GGA-PBEsol predicts that the (100) facet of monoclinic Fe2Co5 [C2/m] (4.1 Å film) has a surface energy of 2.70 J/m2.

PBE+D4 gives the (001) facet of gamma′-Cu3Al (9.0 Å film) a density of states within about 0.2 eV of the Fermi level of 0.310 states/eV per atom.

DFT-LDA gives hexagonal AlBNP [P-6m2] a volume of 14.0 Å³/atom.

MACE-MPA-0 (machine-learned potential) gives the (010) facet of orthorhombic ZnBi [Pbca] (8.1 Å film) a surface energy of 0.14 J/m2.